DFT results

Q: What does DFT (r2SCAN) give for tetragonal TbBi2O4Cl [P4/mmm]?
A: The highest phonon frequency ω_max is 588 cm^-1, the mean vibrational frequency is 259 cm^-1, the θ_D (from mean phonon frequency) is 496 K, the width of the widest forbidden frequency range between phonon bands is 0 cm^-1, the zero-point energy is 48.1 meV/atom and the specific heat capacity at constant volume c_V (T = 298 K) is 0.251 J/(g K).

Task: estimate the DFT (r2SCAN) result for hexagonal Zr5Pb3Si [P6_3/mcm].
Answer: highest phonon frequency ω_max 362 cm^-1, mean vibrational frequency 150 cm^-1, θ_D (from mean phonon frequency) 289 K, width of the widest forbidden frequency range between phonon bands 77 cm^-1, zero-point energy 28.0 meV/atom and specific heat capacity at constant volume c_V (T = 298 K) 0.192 J/(g K)

Q: What does DFT (r2SCAN) give for cubic La3YO6 [Ia-3]?
A: The highest phonon frequency ω_max is 551 cm^-1, the maximum ω_LO(Γ) is 551 cm^-1, the mean vibrational frequency is 268 cm^-1, the θ_D (from mean phonon frequency) is 513 K, the width of the widest forbidden frequency range between phonon bands is 76 cm^-1 and the zero-point energy is 49.8 meV/atom.

Task: estimate the r2SCAN+rVV10 result for rhombohedral YAgTeS [R-3m].
Answer: highest phonon frequency ω_max 314 cm^-1, maximum ω_LO(Γ) 308 cm^-1, mean vibrational frequency 136 cm^-1, θ_D (from mean phonon frequency) 262 K, width of the widest forbidden frequency range between phonon bands 27 cm^-1 and zero-point energy 25.4 meV/atom

Task: estimate the DFT (r2SCAN) result for rhombohedral Sc3Ir4Sn [R-3m].
Answer: highest phonon frequency ω_max 329 cm^-1, mean vibrational frequency 165 cm^-1, θ_D (from mean phonon frequency) 316 K, width of the widest forbidden frequency range between phonon bands 42 cm^-1, zero-point energy 30.7 meV/atom and specific heat capacity at constant volume c_V (T = 298 K) 0.183 J/(g K)

Q: What does DFT (r2SCAN) give for monoclinic MnV2Se4 [C2/m]?
A: The highest phonon frequency ω_max is 310 cm^-1, the maximum ω_LO(Γ) is 310 cm^-1, the mean vibrational frequency is 169 cm^-1, the θ_D (from mean phonon frequency) is 325 K, the width of the widest forbidden frequency range between phonon bands is 20 cm^-1 and the zero-point energy is 31.5 meV/atom.

Task: estimate the DFT (r2SCAN) result for tetragonal Sr2RhO4 [I4/mmm] (remark: has imaginary modes; may be too low, without LO-TO splitting).
Answer: highest phonon frequency ω_max 744 cm^-1

Task: estimate the DFT (r2SCAN) result for monoclinic Dy2W3O12 [C2/c].
Answer: highest phonon frequency ω_max 975 cm^-1, maximum ω_LO(Γ) 975 cm^-1, mean vibrational frequency 384 cm^-1, θ_D (from mean phonon frequency) 736 K, width of the widest forbidden frequency range between phonon bands 120 cm^-1 and zero-point energy 71.4 meV/atom

Q: What does DFT (r2SCAN) give for monoclinic Ca2BiAlO6 [P2_1/c]?
A: The highest phonon frequency ω_max is 705 cm^-1, the mean vibrational frequency is 344 cm^-1, the θ_D (from mean phonon frequency) is 660 K, the width of the widest forbidden frequency range between phonon bands is 20 cm^-1, the zero-point energy is 63.9 meV/atom and the specific heat capacity at constant volume c_V (T = 298 K) is 0.473 J/(g K).

Task: estimate the DFT (r2SCAN) result for Sr2Ga2S5 [Pbca].
Answer: highest phonon frequency ω_max 403 cm^-1, maximum ω_LO(Γ) 403 cm^-1, mean vibrational frequency 196 cm^-1, θ_D (from mean phonon frequency) 376 K, width of the widest forbidden frequency range between phonon bands 31 cm^-1 and zero-point energy 36.5 meV/atom

Task: estimate the DFT (r2SCAN) result for rhombohedral LiSr3OsO6 [R-3c].
Answer: highest phonon frequency ω_max 706 cm^-1, mean vibrational frequency 295 cm^-1, θ_D (from mean phonon frequency) 565 K, width of the widest forbidden frequency range between phonon bands 95 cm^-1, zero-point energy 54.8 meV/atom and specific heat capacity at constant volume c_V (T = 298 K) 0.407 J/(g K)

Q: What does DFT (r2SCAN) give for beta-Li5AlO4?
A: The highest phonon frequency ω_max is 856 cm^-1, the maximum ω_LO(Γ) is 856 cm^-1, the mean vibrational frequency is 444 cm^-1, the θ_D (from mean phonon frequency) is 851 K, the width of the widest forbidden frequency range between phonon bands is 13 cm^-1 and the zero-point energy is 82.5 meV/atom.

Task: estimate the DFT (r2SCAN) result for delta′-Ti2N [I41/amd].
Answer: highest phonon frequency ω_max 634 cm^-1, mean vibrational frequency 363 cm^-1, θ_D (from mean phonon frequency) 697 K, width of the widest forbidden frequency range between phonon bands 174 cm^-1, zero-point energy 67.5 meV/atom and specific heat capacity at constant volume c_V (T = 298 K) 0.520 J/(g K)

Task: estimate the DFT (r2SCAN) result for trigonal Rb2TcF6 [P-3m1].
Answer: highest phonon frequency ω_max 619 cm^-1, maximum ω_LO(Γ) 619 cm^-1, mean vibrational frequency 237 cm^-1, θ_D (from mean phonon frequency) 454 K, width of the widest forbidden frequency range between phonon bands 224 cm^-1 and zero-point energy 44.0 meV/atom

Task: estimate the DFT (r2SCAN) result for rhombohedral YOF [R-3m].
Answer: highest phonon frequency ω_max 601 cm^-1, maximum ω_LO(Γ) 601 cm^-1, mean vibrational frequency 302 cm^-1, θ_D (from mean phonon frequency) 580 K, width of the widest forbidden frequency range between phonon bands 0 cm^-1 and zero-point energy 56.2 meV/atom

Task: estimate the r2SCAN+rVV10 result for MgGa2Se2S2 [R-3m].
Answer: highest phonon frequency ω_max 461 cm^-1, mean vibrational frequency 201 cm^-1, θ_D (from mean phonon frequency) 387 K, width of the widest forbidden frequency range between phonon bands 58 cm^-1, zero-point energy 37.5 meV/atom and specific heat capacity at constant volume c_V (T = 298 K) 0.412 J/(g K)

Q: What does r2SCAN+rVV10 give for monoclinic Tl2Nb3Br9 [C2/m]?
A: The highest phonon frequency ω_max is 291 cm^-1, the mean vibrational frequency is 128 cm^-1, the θ_D (from mean phonon frequency) is 245 K, the width of the widest forbidden frequency range between phonon bands is 25 cm^-1, the zero-point energy is 23.8 meV/atom and the specific heat capacity at constant volume c_V (T = 298 K) is 0.238 J/(g K).

Task: estimate the r2SCAN+rVV10 result for tetragonal KSn2Br5 [I4/mcm].
Answer: highest phonon frequency ω_max 188 cm^-1, maximum ω_LO(Γ) 187 cm^-1, mean vibrational frequency 85 cm^-1, θ_D (from mean phonon frequency) 164 K, width of the widest forbidden frequency range between phonon bands 0 cm^-1 and zero-point energy 15.9 meV/atom

Task: estimate the r2SCAN+U result for NiFeTa4O12 [Cmmm].
Answer: highest phonon frequency ω_max 888 cm^-1, mean vibrational frequency 363 cm^-1, θ_D (from mean phonon frequency) 696 K, width of the widest forbidden frequency range between phonon bands 0 cm^-1, zero-point energy 67.4 meV/atom and specific heat capacity at constant volume c_V (T = 298 K) 0.331 J/(g K)

Q: What does r2SCAN+U give for hexagonal Fe2(SeO3)3 [P6_3/m]?
A: The highest phonon frequency ω_max is 914 cm^-1, the mean vibrational frequency is 366 cm^-1, the θ_D (from mean phonon frequency) is 701 K, the width of the widest forbidden frequency range between phonon bands is 147 cm^-1, the zero-point energy is 68.0 meV/atom and the specific heat capacity at constant volume c_V (T = 298 K) is 0.536 J/(g K).

Task: estimate the DFT (r2SCAN) result for tetragonal CuGa5Se8 [P-42m].
Answer: highest phonon frequency ω_max 286 cm^-1, mean vibrational frequency 158 cm^-1, θ_D (from mean phonon frequency) 303 K, width of the widest forbidden frequency range between phonon bands 8 cm^-1, zero-point energy 29.4 meV/atom and specific heat capacity at constant volume c_V (T = 298 K) 0.316 J/(g K)

Task: estimate the r2SCAN+rVV10 result for tetragonal CO2 [P4_2/mnm].
Answer: highest phonon frequency ω_max 2431 cm^-1, maximum ω_LO(Γ) 2431 cm^-1, mean vibrational frequency 621 cm^-1, θ_D (from mean phonon frequency) 1191 K, width of the widest forbidden frequency range between phonon bands 1003 cm^-1 and zero-point energy 115.5 meV/atom
When CO2 (Pa-3) is measured, the Debye temperature is 151.8 K (calorimetric, low-temperature limit).

Q: What does DFT (r2SCAN) give for hexagonal KZn(CO3)F [P-6c2]?
A: The highest phonon frequency ω_max is 1553 cm^-1, the maximum ω_LO(Γ) is 1553 cm^-1, the mean vibrational frequency is 445 cm^-1, the θ_D (from mean phonon frequency) is 854 K, the width of the widest forbidden frequency range between phonon bands is 339 cm^-1 and the zero-point energy is 82.8 meV/atom.

Task: estimate the DFT (r2SCAN) result for trigonal CaSnTeO6 [P312].
Answer: highest phonon frequency ω_max 719 cm^-1, maximum ω_LO(Γ) 719 cm^-1, mean vibrational frequency 386 cm^-1, θ_D (from mean phonon frequency) 740 K, width of the widest forbidden frequency range between phonon bands 70 cm^-1 and zero-point energy 71.8 meV/atom

Q: What does DFT (r2SCAN) give for monoclinic Ca2AlF8 [C2/m] (remark: may be too low, without LO-TO splitting)?
A: The highest phonon frequency ω_max is 671 cm^-1.

Task: estimate the r2SCAN+rVV10 result for cubic Rb2PtCl6 [Fm-3m].
Answer: highest phonon frequency ω_max 344 cm^-1, mean vibrational frequency 157 cm^-1, θ_D (from mean phonon frequency) 302 K, width of the widest forbidden frequency range between phonon bands 124 cm^-1, zero-point energy 29.2 meV/atom and specific heat capacity at constant volume c_V (T = 298 K) 0.364 J/(g K)

Task: estimate the r2SCAN+rVV10 result for tetragonal CuSbAs2 [I-42d] (remark: may be too low, without LO-TO splitting).
Answer: highest phonon frequency ω_max 239 cm^-1

Q: What does DFT (r2SCAN) give for tetragonal AgBi4F13 [I-4]?
A: The highest phonon frequency ω_max is 458 cm^-1, the maximum ω_LO(Γ) is 458 cm^-1, the mean vibrational frequency is 211 cm^-1, the θ_D (from mean phonon frequency) is 406 K, the width of the widest forbidden frequency range between phonon bands is 9 cm^-1 and the zero-point energy is 39.3 meV/atom.

Q: What does DFT (r2SCAN) give for garnet-type Sr3Y2Ge3O12?
A: The highest phonon frequency ω_max is 787 cm^-1, the mean vibrational frequency is 347 cm^-1, the θ_D (from mean phonon frequency) is 666 K, the width of the widest forbidden frequency range between phonon bands is 144 cm^-1, the zero-point energy is 64.6 meV/atom and the specific heat capacity at constant volume c_V (T = 298 K) is 0.454 J/(g K).

Task: estimate the r2SCAN+rVV10 result for orthorhombic MgZnTe2 [Pmn2_1].
Answer: highest phonon frequency ω_max 294 cm^-1, maximum ω_LO(Γ) 294 cm^-1, mean vibrational frequency 144 cm^-1, θ_D (from mean phonon frequency) 275 K, width of the widest forbidden frequency range between phonon bands 58 cm^-1 and zero-point energy 26.7 meV/atom

Task: estimate the DFT (r2SCAN) result for tetragonal BaPd2F11 [I4/mcm] (remark: has imaginary modes; may be too low, without LO-TO splitting).
Answer: highest phonon frequency ω_max 673 cm^-1

Q: What does DFT (r2SCAN) give for orthorhombic CuPSe [Pnma] (remark: may be too low, without LO-TO splitting)?
A: The highest phonon frequency ω_max is 430 cm^-1.